Computed values

Within r²SCAN+D3(BJ), O$_\text{i}^{0}$ in Al$_3$Ga$_4$ScN$_8$ (Cm) (32-atom cell, chemical potentials of the pure elements) is found to have a formation energy E$_f$ of 0.3 eV.
Hf$_\text{Zr}$ (site 1 of 2) in TiZr$_3$N$_4$ (I4/mmm) (Hf doping level: 8.33%) was studied in hybrid DFT (HSE06), where its average DOS within approximately ±0.4 eV of the Fermi level equals 0.317 states/eV per atom.
HfCo$_6$Si$_4$ (P-6m2) was studied in DFT (PBEsol), where its mean atomic volume equals 12 Å³/atom.
The (010) surface of Te (P212121) (17.0 Å film) was studied in HISS+SOC, where its ionization potential (IP) equals 4.9 eV. Measurements on Te (P3121) find an ionisation energy of 4.9 eV (photoemission threshold).
Ni$_3$MnTeSe$_3$ (R3m) was studied in MACE-MPA-0 (machine-learned potential), where its incompressibility equals 38 GPa.
V$_\text{K}^{0}$ (site 1 of 2) in dipotassium diselenide (KSe) (P-62m) (K-rich case, periodic cell with 36 atoms) was studied in DFT (PBEsol), where its formation energy E$_f$ equals 2.7 eV.
Within hybrid DFT (HSE06), Pb$_\text{Na}$ (site 2 of 2) in InBiNa$_2$Se$_4$ (P2/m) (Pb doping level: 12.5%) is found to have a calculated largest energy gap near the Fermi level of 1.028 eV and a calculated occupied-unoccupied gap of 0.000 eV.
Within DFT (PBEsol), SrZrSe3 (Pnma) is found to have a heat of formation of -1.6 eV per atom.